formula  space group  system  theory  remark  result
amorphous Ga-Zn mixed oxide with a molar Ga-to-Zn ratio of 1:1  -  O atom (neighbours Zn at 1.89 Å (which has 3 O), Zn at 1.91 Å (3 O), Zn at 1.95 Å (4 O), Zn at 2.13 Å (4 O); 2.73 Å from the defect) at an O vacancy (charge +2; the missing O was bonded to 1 Ga and 2 Zn; nearest metals Ga at 2.3 Å, Zn at 2.4 Å, Zn at 2.9 Å, Ga at 2.9 Å and Ga at 3.1 Å), 1 eV broadening, energies calibrated against the measured ZnO peak  r²SCAN with half a core hole  not checked against measurements; a learned potential made the glass  O K-edge XAS peak cross-section (1st of 2 peaks) 0.74 Mb; O K-edge XANES peak height (absolute cross section, 2nd of 2 peaks) 1.08 Mb
O vacancy near the interface of Hf0.5Zr0.5O2/SiO2 on Si(001)  -  3.6 Å into the amorphous Hf0.5Zr0.5O2 from interface 2, the first interface of SiO2 with Hf0.5Zr0.5O2, at a site bonded to 1 Hf + 3 Zr  DFT (r2SCAN)  one site in one model; a metastable level in HSE06; the glass itself may hold the carrier; a nearby site is lower; a lower state of another sort isn't counted; the same calculation in HSE06 missed its lab check  ε(+1/0) − E_VBM, Si 0.40 eV
amorphous oxide with a metal composition of In:Ga:Zn = 2:1:2  -  O atom (bonded to 1 In, 1 Ga and 2 Zn; 2.95 Å from the defect) at an O vacancy holding one H (charge +1; as H on metal; the missing O was bonded to 2 Ga and 1 Zn; nearest metals Ga at 1.7 Å, Zn at 2.1 Å, Ga at 2.8 Å, Zn at 2.9 Å and In at 3.4 Å)  DFT (r2SCAN)  such values missed their lab check; a learned potential made the glass; includes a lasting rearrangement of the glass; the sign means little, as η is near 1  nuclear quadrupole coupling constant C_Q of ¹⁷O 2.35 MHz; quadrupolar asymmetry 0.95
Hf-site Zn near the a-HfO2/a-In3GaZn2O8 interface  -  within a-HfO2, 2.0 Å beyond interface 1, first shell of 8 O  hybrid DFT (HSE06)  one site in one model; includes a wider rearrangement of the stack; involves a charge at which the stack's own anions bond to each other; not converged with the cell's size; this method missed its lab check  defect effective U parameter centered on charge state +1 -1.07 eV; defect effective U parameter centered on charge state 0 1.08 eV; defect effective U parameter centered on charge state -1 -0.46 eV
wurtzite GaN  P63mc  As on N's site next to Mn on Ga's site, charge +2, spin 1, about C3v symmetry, nucleus: Ga with 4 N at 1.91 to 2.01 Å, 2.91 Å from the atom with the most spin, mean of 3 alike  r²SCAN on HSE06 geometries  the isotropic part lacks core polarization; in a test radical the isotropic part was over 25% off the all-electron value  ⁶⁹Ga isotropic hyperfine coupling 32.1 MHz; dipolar hyperfine coupling T(⁶⁹Ga) (A∥ = A_iso + 2T) 2.60 MHz
cubic germanium (Ge)  Fd-3m  Bi on Ge's site at the perfect screw dislocation, Burgers vector 1/2⟨110⟩, line along ⟨110⟩, core structure: glide set, reconstructed with a double period, one defect per 16.1 Å of line  HSE06 on r²SCAN geometries  the same calculation in r2SCAN missed its lab check in Si; the clean core has a lower form, which was corrected for; an electronic state is unsure  defect–dislocation binding energy (>0 attractive), Fermi level 48% up the band gap, core charge 0, bulk charge +1 0.36 eV; binding energy to the dislocation in charge state +1 (positive = attractive) 0.35 eV
tetragonal TiAlN2  I41/amd  interstitial C (C_{i}), alternative low-energy site, C replacing and ejecting N, neighbours 3 Al + 3 Ti, displaced N host atoms, 0.04 Å from closest ideal N position  DFT (r2SCAN)  -  closest C-Al contact 2.04 Å; closest C-Ti contact 2.05 Å
α-aluminum oxide  R-3c  substitutional Ir impurity at the Al site (Ir_{Al}), charge +2, spin 1, about C1 symmetry, nucleus: Al with 6 O at 1.79 to 2.12 Å, 2.89 Å from the atom with the most spin  hybrid DFT (HSE06)  the isotropic part lacks core polarization  isotropic component of the aluminum-27 hyperfine interaction 5.07 MHz; axial part b of the aluminum-27 hyperfine interaction (A∥ = A_iso + 2b) 1.06 MHz
trigonal divanadium nitride (V2N)  P-31m  substitutional Re impurity at the vanadium site (Re_{V})  PBEsol on r²SCAN geometries  not checked against measurements  dissolution energy of Re with elemental bulk Re and V as reference states 1.71 eV
hexagonal vanadium nitride (VN)  P-6m2  substitutional Ir impurity at the vanadium site (Ir_{V})  PBEsol on r²SCAN geometries  not checked against measurements  dissolution energy of Ir with elemental bulk Ir and V as reference states 5.02 eV
reaction Rh(acac)(cod)* → Rh(CH3C(O)CHC(CH2)O)(cod)* + H* on Rh(111) precovered with 5.1 O per nm²  -  1.57 nm² cell, acac: acetylacetonate, cod: 1,5-cyclooctadiene  r²SCAN+rVV10//rev-vdW-DF2  the same calculation in rev-vdW-DF2 missed its lab check on clean surfaces' barriers; any barrier to entering the layer is left out; the slab's lower magnetic state isn't used  apparent activation barrier, referenced to the gas-phase reactant -2.09 eV
amorphous oxide with a metal composition of In:Ga:Zn = 1:2:1  -  O atom (bonded to 1 In, 2 Ga and 1 Zn; 3.01 Å from the defect) at an O vacancy holding one H (charge +1; as H on metal; the missing O was bonded to 1 In and 2 Ga; nearest metals Ga at 1.9 Å, In at 2.1 Å, Ga at 2.4 Å, Zn at 2.8 Å and In at 3.6 Å)  DFT (r2SCAN)  such values missed their lab check; a learned potential made the glass  nuclear quadrupole coupling constant C_Q of ¹⁷O -1.98 MHz; quadrupolar asymmetry 0.63